Simulation summary

Crystal	Space group	System	Method	Remark	Result
β-MoB2	R-3m	Re at the Mo position (Re_Mo), 1 in 8	mBEEF	doubtful: it includes the strain energy of another functional's geometry	substitutional energy 0.77 eV
NbWTe4	Cm	sheet, 1 layer	rev-vdW-DF2	-	work function 5.17 eV
Cr8B3C	C2	-	r²SCAN	-	mean B–neighbor distance (10 nearest neighbors) 2.160 Å; mean C–neighbor distance (10 nearest neighbors) 2.145 Å
Sc4IrCu2Al	R-3m	-	GGA-PBEsol	-	formation energy from the elements -0.54 eV atom⁻¹
TiRuP	P-62m	-	MACE-MPA-0 (machine-learned potential)	-	cell volume per atom 13.8 A^3/atom
B11 TiAu	P4/nmm	Sn at the Ti position (Sn_Ti), 1 in 16	r²SCAN	-	near-Fermi-level density of states (DOS, window half-width ≈ 0.4 eV) 0.545 states/eV per atom
IrRh3	Pmmm	(1 1 0) face, 8.8 Å film	r2SCAN+SOC	-	surface energy γ 2.33 J m-2
K2YBiS4	P2/m	neutral Y-on-Bi antisite, 32-atom cell	r²SCAN	-	mean outward relaxation of the nearest neighbours around the defect -0.065 Å; maximum host-atom displacement 0.067 Å